1. monoclinic HfO2 in P21/c, interstitial H next to interstitial O, net spin 0 μB at charge +1 and 1 μB at charge 0, in a metastable form at charge 0: HISS (remark: a lower electronic state was found; one charge is never the lowest (negative U); from an extrapolated curve; such values missed their lab check) relaxation energy (charge 0, from the geometry of charge +1) 4.36 eV, Huang Rhys factor (charge 0, from the geometry of charge +1) 120
2. gaseous Ta(SiHCl2)(CH3)3Cl: ωB97X-D3(BJ) dipole moment 3.27 D
3. a single Sb adatom at an A step (with a square microfacet) of Ru(0001): r2SCAN+rVV10 (remark: not checked against measurements; the slab's magnetism may be an artefact) adsorption energy at the step's foot, from the free atom (negative if bound) -5.732 eV
4. amorphous Ga-Zn-O with Ga:Zn = 1:2, O atom (of a hydroxyl; neighbours Zn at 2.01 Å (which has 4 O), Zn at 2.04 Å (4 O), Zn at 2.05 Å (4 O); H at 0.969 Å; 0.97 Å from the defect) at interstitial H (charge +1; as a hydroxyl; nearest metals Zn at 2.4 Å, Zn at 2.5 Å, Zn at 2.6 Å, Zn at 3.2 Å and Zn at 3.2 Å), broadening of 1 eV, energy axis shifted so the ZnO peak matches experiment: r2SCAN with a full core hole (remark: not checked against measurements; a learned potential made the glass) peak cross-section of the O K-edge absorption (1st of 3 peaks) 1.45 Mb, peak cross-section of the O K-edge absorption (2nd of 3 peaks) 0.59 Mb, peak cross-section of the O K-edge absorption (3rd of 3 peaks) 0.48 Mb
5. gallium phosphide in F-43m, #216, recoil event initiated on the phosphorus sublattice, PKA coordinated by 4 Ga, 144-atom supercell, 0 K, recoil direction [-0.2 -1 -0.57], 29° from the direction to a bonded neighbor, impact parameter 1.1 Å with the Ga atom 2.1 Å ahead, single trajectory, PKA energy 20.6 eV: HSE06 on r2SCAN geometries (remark: not checked against measurements; may be off, as a trajectory didn't conserve energy well) potential energy over the perfect crystal's (at the trajectory's highest frame) 17.46 eV
6. bare Ta(110), reaction Hf(NMe2)4 → Hf(NMe2)3* + NMe2* (dissociative adsorption), 1.23 nm² cell: r2SCAN+rVV10 (remark: this method missed its lab check on barriers) activation barrier (from the adsorbed state) 0.42 eV, transition-state energy (relative to the separated reactants) -3.10 eV, reverse barrier 0.06 eV
7. ZnSnO3 in the amorphous state, reaction Sn-O + H2 → Sn-H + H-O of one molecule with one Sn-O bond, lowest located in a site search for this bond type: r2SCAN on r2SCAN+rVV10 geometries (remark: the same calculation in r2SCAN+rVV10 missed its lab check on reaction energies; a learned potential made the glass; the search is unsure in glasses with a metal; reducing the cations instead may be far more favourable; the attacked bond doesn't fully break) reaction energy (from the free gas and the empty glass, negative if favourable) 0.17 eV
8. O on C's site with added H near the interface of SiO2 on 4H-SiC(11-20), 2.5 Å into the 4H-SiC from interface 1: DFT-r2SCAN (remark: one site in one model; includes a wider rearrangement of the stack; not checked against measurements) binding energy (positive if bound) relative to a free H atom (charge +2 before and after) 3.22 eV
9. 4H-SiC (space group P6₃mc) with 1.56% of the C atoms replaced by Tl (7.6×10²⁰ cm⁻³), periodic supercell, dopant charge state q = 0, h site next to 4 Si, undoped r2SCAN cell parameters, site point group 3m, SOC not included: TASK on r2SCAN geometries (remark: not checked against measurements; another form is close in energy, and other methods may prefer it) magnetic moment per dopant 1 μB, magnetic moment on Tl 0.22 μB, magnetic moment on Tl's neighbors 0.19 μB
10. surface reaction CH3C(C)NC(CH2)NC(CH2)CH2* → CH3C(C)NCCH2* + CH2C(CH2)N* on η2 CuAl(001) (Al/Cu termination, b < c < a setting): harmonic transition-state theory on optB88-vdW//rev-vdW-DF2 (remark: the same calculation in rev-vdW-DF2 missed its lab check on barriers) log10 of the forward rate constant in s⁻¹ (200 °C) 2.3, log10 of the forward rate constant in s⁻¹ (300 °C) 4.4, log10 of the forward rate constant in s⁻¹ (400 °C) 5.8, log10 of the backward rate constant in s⁻¹ (300 °C, per site at unit coverages) -2.5
11. polar Pca2₁ HfO2 containing Sc on 6.25% of cation sites together with compensating O-site vacancies on 1.56% of O sites, (111) layer, -1% biaxial strain, one quasi-random Hf30Sc2O63 structure, lowest polarization-inversion path found with no constraint on the path, 32 formula units: DFT (LDA) (remark: not checked against measurements) switching barrier 34.1 meV per formula unit
12. surface-hydroxylated α-Al2O3(0001) with bridge-bonded OH at an areal density of 15.3 nm⁻², band of the C-H stretch of CH bonded to two C and Ru (the higher in wavenumber of 2 such; one mode per cell) at the reacting site after the step Ru(chd)(CO)3 → Ru(chd)(CO)2* + CO (chd = 1,3-cyclohexadiene), 1.4 nm² surface cell: DFT-PBEsol (remark: such values missed their lab check in r2SCAN+rVV10; the product may have lower forms) harmonic wavenumber 3093 cm-1
13. second intermediate formed when F⁻ cleaves the Si–N bond of the silicon nitride cluster model SiF3–N(SiH3)2 in water, 4 further explicit waters, etchant at 1 mol/L, associative path; at this point: adduct: ωB97M-V/SMD//B3LYP-D4 Si-N Wiberg bond order (bond to the leaving group) 0.59, intrinsic atomic orbital charge on the central Si 1.93 e, intrinsic atomic orbital charge on the leaving N -1.33 e, Si-O Wiberg bond order (new bond) 0.39
14. AlFI2(a) → AlI2(a) + F(a) on the Al-terminated (100) face of NiAl: harmonic transition-state theory on optB88-vdW//rev-vdW-DF2 (remark: the same calculation in rev-vdW-DF2 missed its lab check on barriers; an adsorbate has partly split) log10 of the backward rate constant in s⁻¹ (300 °C, per site at unit coverages) 7.6
15. bare (111)-oriented rhodium surface, F atom (in F4W; bonded to W; one of 4 alike) of the adsorbed product of the step WF5* → WF4* + F* (earlier: WF6 dissociates at its bond to F), surface coverage 1.01 nm⁻²: RPBE ΔSCF on r2SCAN+rVV10 geometries (remark: its lab check passed, but had no case like this; the product may have lower forms) core-level F 1s binding energy (from the Fermi level, calibrated to one measured line) 684.55 eV
16. reaction in water in which H2O2, acting with NH3, oxidizes the Si–Ge bond of SiH2(OH)-GeH3 (a molecular model of SiGe), 3 more explicit waters, c(etchant) = 1 mol/L, etchant preassembled, oxidation in multiple steps: PBE0-D3(BJ)/SMD//B3LYP-D4 (remark: this method missed its lab check) Gibbs energy of the reactant complex relative to the separated reactants (25 °C) 11.3 kJ/mol, Gibbs energy of the first transition state relative to the separated reactants (Si-O forms and H transfer, 25 °C) 33.1 kJ/mol, Gibbs energy of the intermediate relative to the separated reactants (adduct, 25 °C) 24.4 kJ/mol, Gibbs energy of the second transition state relative to the separated reactants (Ge-O forms, Si-Ge breaks, O-O breaks and H transfer, 25 °C) 35.7 kJ/mol, Gibbs energy of the product complex relative to the separated reactants (25 °C) -424.7 kJ/mol